First-principles data

## Fe2Ni2ZnB4 [Immm]
r2SCAN results
incompressibility: 221 GPa